crystal	space group	system	functional	result
Cd2HgSe2Te	P3m1	-	SCAN	reflectance R at λ = 589 nm 28.41 %; RI at 589 nm 3.156; absorption index k at 589 nm 0.602; RI at 193 nm 1.819; absorption index k at 193 nm 1.624
Ti6In2N	P4/mmm	-	vdW-DF3-opt1	DOS near EF (about ±0.2 eV) 1.237 states/eV per atom
MnZnZr₂	P4/mmm, #123	under 7.5 GPa	LDA	DOS near EF (about ±0.2 eV) 0.700 states/eV per atom; average vF 3.868 10⁵ m/s
As₂Ga₂InN	P3m1, #156	-	GGA-PBEsol	enthalpy of formation 0.0 eV/atom